In on Si's site with added H near the interface of SiO2 on Si0.75Ge0.25(001) strained to Si, in the Si₀.₇₅Ge₀.₂₅, 3.5 Å away from interface 1
functional: HISS
remark: one site in one model; not checked against measurements
ΔE(passivation) with H₂ molecules as the source or sink of atoms, for εF at midgap in Si₀.₇₅Ge₀.₂₅ (negative values exothermic): 0.36 eV

free-standing Hf₀.₅Zr₀.₅O₂ slab (parent phase: tetragonal P42/nmc, orientation: (110), cation layers: 12), hkl relative to a 3.6 Å × 3.6 Å × 5.2 Å cell, alternating Hf and Zr cation planes, unpassivated
functional: one-shot HSE06 on r2SCAN+rVV10 orbitals and geometries
remark: not checked against measurements; it may have no barrier to the lower form; only metastable; the k-mesh can miss a band edge
mean electron affinity χ of the two faces, referenced to the bulk conduction band minimum: 2.63 eV

amorphous oxide of In and Ga in the atomic ratio 1:2, O atom (bonded to 2 In and 2 Ga; to 1 In and 2 Ga without the defect; 2.57 Å from the defect) at an O vacancy holding one H (charge -1; as H on metal; the missing O was bonded to 1 In and 3 Ga; nearest metals Ga at 1.7 Å, Ga at 1.9 Å, Ga at 2.2 Å, In at 2.5 Å and Ga at 3.4 Å)
functional: HSE06 on r2SCAN geometries
remark: such values missed their lab check; a learned potential made the glass; it may ionize in a larger cell; metals trap two of the electrons, and in HSE06 such forms are almost never as stable as charge +1
¹⁷O quadrupole coupling constant (C_Q): 2.25 MHz

amorphous In-Ga-Zn oxide (In:Ga:Zn = 3:2:1), O atom (bonded to 2 In and 2 Zn at 1.98 to 2.21 Å), defect-free, quenched sample 6
functional: LAK on r2SCAN geometries
remark: such values missed their lab check; a learned potential made the glass
¹⁷O quadrupole coupling constant (C_Q): -1.71 MHz

thermal ALD of platinum on the (111) surface of Pt from trimethyl(cyclopentadienyl)platinum(IV) and then H₂O, doses: 10 Pa for 2 s then 100 Pa for 10 s, with 5 s purges
functional: a mean-field microkinetic model on optB88-vdW//rev-vdW-DF2 (worse than guessing on published processes)
remark: this model missed its lab check; the precursor already loosens a ligand as it lands; the model has no sink for the precursor's carbon, so any that stays limits growth; no growth of Pt, with solid C favoured; that may be false, as this functional puts deposition too far uphill
net growth per cycle of platinum at a deposition temperature of 100 °C: 0.0079 atoms/nm²
net growth per cycle of platinum at a deposition temperature of 200 °C: 0.00 atoms/nm²
net growth per cycle of platinum at a deposition temperature of 300 °C: 0.00 atoms/nm²
net growth per cycle of platinum at a deposition temperature of 400 °C: 0.00 atoms/nm²

Si0.5Ge0.5(100)-(2×1), with one H on each dimer atom, etch step (*Ge)2(*GeH)SiH + HCl(g) → (*Ge)(*GeH)SiHCl + *GeH (HCl breaking the Si-Ge back bond), at the Si that starts bonded to H at 1.49, Ge at 2.38, Ge at 2.39 and Ge at 2.45 Å, whose 2.38 Å bond breaks, 1.22 nm² cell
functional: rev-vdW-DF2//r2SCAN+rVV10
remark: r2SCAN+rVV10 missed its lab check on barriers; a lower path may exist; one random arrangement of the alloy
activation barrier relative to the adsorbed reactants: 1.27 eV
E(TS) − E(separated reactants): 1.07 eV
Ea,rev: 1.06 eV
overall barrier height (largest energy of any state relative to any preceding state): 1.27 eV

reaction cyclo[CH2CH2CH2CHCHCH]* → chd* + H* on Si/Ti-terminated C54-TiSi2(131) (axes a < b < c), chd: 1,3-cyclohexadiene
functional: rev-vdW-DF2
remark: this method missed its lab check
activation energy (Ea) relative to the adsorbed reactant state: 0.38 eV

H-precovered 4H-SiC(0001) surface with bilayer steps, bare only where the reaction needs open sites, reaction SiH3* + H* → SiH2* + H2(g) (elimination from an adsorbed fragment; the group's H leaves with the other site's H) at an atom of a step's edge and a top atom bonded to it (C-SiH3 and Si-H), in-plane supercell area 2.62 nm²
functional: transition-state theory on r2SCAN+rVV10
remark: not checked against measurements
log k (base 10, s⁻¹) relative to the beginning of the reaction pathway, T = 1100 °C: 2.3
log k (base 10, s⁻¹) relative to the beginning of the reaction pathway, T = 1350 °C: 4.1
log k (base 10, s⁻¹) relative to the beginning of the reaction pathway, T = 1600 °C: 5.4